First-principles data

Compound; Space group; measured; Theory; Remark; Energy of formation [eV per atom]
SrAu2; Fd-3m; -; SevenNet-l3i5 (machine-learned potential); -; -0.61
Cs2P2SO5; Imm2; -; DFT-PBEsol; -; -1.96
Zr3RhAl3Sn2; P-62m; -; DFT-PBEsol; -; -0.60
InSbS2Se; P21/m; -; r²SCAN+D3(BJ); -; -0.47
In3Al2NSb4; R3m; -; DFT-HSE06; -; -0.05
Cu5InP; P4/mmm; -; AM05; -; -0.04
HfPd2; I4/mmm; -; DFT-PBEsol; -; -0.80
ordered In0.5Al0.5Se; C2/m; -; DFT-PBEsol; -; -0.60
Y6AsPSe4; C2/m; -; DFT (LDA); doubtful: it includes the strain energy of another functional's geometry; -1.92
Li2Al2SeS3; C2; -; PET-OMat-S (machine-learned potential); -; -1.24
Hf3TaAs; Pm-3m; -; WC; -; 0.41
Hg5Se3Te2; C2/m; -; GAM; doubtful: it includes the strain energy of another functional's geometry; 0.23
Pt5Zn3; R-3m; -; r²SCAN+D3(BJ); -; -0.43
Zr2TaNb5S12; P1; -; PET-MAD-S 1.6 (machine-learned potential); -; -1.32
TiZr2S3Se3; P3m1; -; DFT (LDA); doubtful: it includes the strain energy of another functional's geometry; -1.41
Ag2InGaSeTe3; P1; -; PET-OMAD-S (machine-learned potential); -; -0.25
GaBP2; P3m1; -; DFT (LDA); -; -0.18
SrPt3P; P4mm; -; OFR2; -; -0.85
hafnium(IV) oxide (HfO2); Pmn21; HfO2 (monoclinic, P21/c): formation enthalpy = -3.9547 eV/atom (298 K); r²SCAN+rVV10; doubtful: it includes the strain energy of another functional's geometry; -3.95
Sr2MnZnO2Se2; Cm; -; r²SCAN+rVV10; doubtful: it includes the strain energy of another functional's geometry; -2.07
Ta2Hf2GeSi; P4mm; -; optPBE-vdW; -; -0.18
GaAlNP; Cc; -; DFT-HSE06; -; -0.68
PdPtAgS3; C2/m; -; DFT-r2SCAN; -; -0.40
Hf3RuCN3; Pm-3m; -; RPA@r²SCAN; -; -1.09
Mo2NbSi2; P4/mbm; -; DFT-r2SCAN; -; -0.37
BeAl2Te2Se2; P1; -; DFT-PBEsol; -; -0.58
InBNP; Pmc21; -; DFT-r2SCAN; -; -0.18
ordered Ta1.5Nb0.5Mo; P4/mmm; -; vdW-DF-cx; -; -0.13
NaMg2GaO4; I-42m; -; DFT-r2SCAN; -; -2.42
CaGeP2; I-42d; -; SevenNet-0+D3(BJ) (machine-learned potential); doubtful: it relaxed to a cell whose proportions differ from the given one's by over 8%; -0.56
AlGa3S2Se4; Cm; -; vdW-DF3-opt2; doubtful: it includes the strain energy of another functional's geometry; -0.68
MgCd6O7; Imm2; -; TM; doubtful: it includes the strain energy of another functional's geometry; -1.24